Computed values

Si(100)-(2×1), with one Br on each dimer atom, one impact of a neutral 50 eV Ar atom, incident at 75° from the normal, on a line that passes 1.18 Å from Br 2.1 Å above the top and 0.66 Å from Br 2.1 Å above the top, slab at 0 K, depths below the host's highest atom, negative above it by r²SCAN molecular dynamics (remark: one trajectory, not a mean) → projectile kinetic energy at 25.9 fs 50.02 eV, projectile kinetic energy at 30.1 fs 49.96 eV, projectile kinetic energy at 63.8 fs 48.41 eV, projectile kinetic energy at 79.4 fs 40.66 eV, projectile kinetic energy at 94.7 fs 45.61 eV, projectile kinetic energy at 129.8 fs 45.82 eV